First-principles data

Calculations on the F⁻ + CF₃CHF⁺ ion-pair channel of gas-phase C₂HF₅ under electron impact (parent molecule: pentafluoroethane) with r²SCAN-D4//ωB97X-D3(BJ) (remark: not checked against measurements) yield a thermodynamic threshold energy at 0 K of 11.32 eV. With CCSD(T)//ωB97X-D3(BJ), we obtain for the gas-phase dissociative ionization e⁻ + tBuCOOH → (CH3)3CCO + OH⁺ + 2 e⁻ (parent molecule: pivalic acid) a thermodynamic threshold energy at 0 K of 17.51 eV. With B2GP-PLYP-D3(BJ)//ωB97X-D3(BJ), we obtain for dissociative electron capture by gaseous NiBr(NH₂) to give Ni(NH₂)⁻ and atomic bromine (remark: not checked against measurements; a ground state's spin is unsure) a thermodynamic threshold energy at 0 K of 3.05 eV. With r²SCAN-D4//ωB97X-D3(BJ), we obtain for the gas-phase dissociative ionization e⁻ + AlH(OMe)2 → AlH(OMe) + OCH3⁺ (rearranged) + 2 e⁻ (remark: not checked against measurements) a thermodynamic threshold energy at 0 K of 12.05 eV. Calculations on the gas-phase ion-pair formation e⁻ + WFCl3 → WCl3⁺ + F⁻ + e⁻ with CCSD(T)//ωB97X-D3(BJ) (remark: not checked against measurements; a ground state's spin is unsure) yield a thermodynamic threshold energy at 0 K of 9.91 eV. Calculations on the gas-phase electron-impact dissociative ionization InOI + e⁻ → InO⁺ (weakly bound complex) + I + 2e⁻ with B2GP-PLYP-D3(BJ)//ωB97X-D3(BJ) (remark: not checked against measurements) yield a thermodynamic threshold energy at 0 K of 11.20 eV. Calculations on the gas-phase dissociative ionization e⁻ + Se(tBu)Cl → SeCl + tBu⁺ + 2 e⁻ with CCSD(T)//ωB97X-D3(BJ) (remark: not checked against measurements) yield a thermodynamic threshold energy at 0 K of 9.42 eV. Calculations on the gas-phase ion-pair formation e⁻ + Zn(SiMe3)2 → Zn(SiMe3)⁺ + SiMe3⁻ + e⁻ with B2GP-PLYP-D3(BJ)//ωB97X-D3(BJ) (remark: not checked against measurements) yield a thermodynamic threshold energy at 0 K of 7.76 eV. With CCSD(T)//ωB97X-D3(BJ), we obtain for the gas-phase ion-pair formation e⁻ + ZnMe(NEtMe) → ZnMe⁻ + NEtMe⁺ (rearranged) + e⁻ (remark: not checked against measurements) a thermodynamic threshold energy at 0 K of 7.62 eV. Calculations on the gas-phase ion-pair formation e⁻ + Ru(C6H6)(C4H6) → Ru(C6H6)⁻ + 1,3-C4H6⁺ + e⁻ (ligand: butadiene) with r²SCAN-D4//ωB97X-D3(BJ) (remark: not checked against measurements) yield a thermodynamic threshold energy at 0 K of 11.61 eV. Calculations on the gas-phase dissociative electron attachment e⁻ + SnOI2 → SnI2⁻ + O with CCSD(T)//ωB97X-D3(BJ) (remark: not checked against measurements) yield a thermodynamic threshold energy at 0 K of 0.76 eV. With B2GP-PLYP-D3(BJ)//ωB97X-D3(BJ), we obtain for the gas-phase DEA channel RuF₃(NH₂) + e⁻ → RuF₃ + NH₂⁻ (remark: not checked against measurements; a ground state's spin is unsure) a thermodynamic threshold energy at 0 K of 1.76 eV.